* an 8-layer stack of WSe2 in AbA BcB CaC AbA BcB CaC AbA BcB stacking, sites lettered from the bottom, anions in capitals: HSE06 on r2SCAN+rVV10 geometries (remark: not checked against measurements) mean on-site electrostatic potential of layer 8 with respect to that of layer 7 (layers labeled from the bottom) -51.9 mV